First-principles data

compound  symmetry  method  result
Sr2Ag4Zn3  Fmmm, orthorhombic  r2SCAN meta-GGA  reflectance (450 nm) 66 %; reflectance (550 nm) 71 %; reflectance (633 nm) 77 %; reflectance (650 nm) 77 %
Sr2PbMnCl8  P2/m  r²SCAN+U+rVV10  nearest neighbours (Mn–Cl) 2.56 Å; nearest neighbours (Pb–Cl) 2.84 Å; nearest neighbours (Sr–Cl) 2.86 Å
ScNb2Pd9  P4/mmm  r2SCAN meta-GGA  mean Bader basin volume (Sc) 9.9 Å³; mean Bader basin volume (Nb) 13.0 Å³; mean Bader basin volume (Pd) 16.6 Å³
Sm4Co3Ga16  P4/mmm, tetragonal  r2SCAN meta-GGA  interband ε2 (0.5 eV) 33; interband ε2 (0.75 eV) 32; interband ε2 (1 eV) 46; interband ε2 (1.25 eV) 36; interband ε2 (1.5 eV) 35; interband ε2 (2 eV) 30
WNi4Pd3  I4/mmm, tetragonal  r2SCAN meta-GGA  mean Bader charge (W) 0.94 e; mean Bader charge (Ni) 0.02 e; mean Bader charge (Pd) -0.34 e
K2CoO2  P21/c, monoclinic  r²SCAN+U  shear modulus 13.7 GPa; Young's modulus 36.5 GPa; Poisson ratio 0.33; density 2.95 g/cm³; hydrostatic bulk modulus 34.3 GPa; universal anisotropy index 0.51
Zn2MnWO6  P21/c, monoclinic  r²SCAN+U shifted to the HSE06 gap  refractive index at long wavelengths 2.30; electronic permittivity 5.30; refractive index at 589 nm 2.44; birefringence at long wavelengths 0.131; birefringence at 589 nm 0.175; onset of direct absorption at 1 per μm 2.70 eV
KLiAl2Cl8  R-3, rhombohedral  HSE06 hybrid DFT  calculated band gap 6.95 eV
Rh7Ir2  P-31m, trigonal  r2SCAN meta-GGA  mean Bader basin volume (Rh) 13.5 Å³; mean Bader basin volume (Ir) 14.9 Å³
KLiCeO3  P21/m, monoclinic  r2SCAN meta-GGA  electron density of states mass 20 m_e; effective density of conduction states at 300 K 2.2e+21 per cm³; distance to the next conduction band 0.05 eV; hole mass 7.3 m_e; hole density of states mass 14 m_e; effective density of valence states at 300 K 1.3e+21 per cm³
Sn2Te3  R-3m, rhombohedral  r²SCAN+rVV10  shear modulus 8.1 GPa; Young's modulus 22.6 GPa; Poisson ratio 0.39; density 6.50 g/cm³; hydrostatic bulk modulus 32.2 GPa; universal anisotropy index 3.3
CsBeCl3  C2/m  r²SCAN+rVV10  elastic constant (C46) 2.5 GPa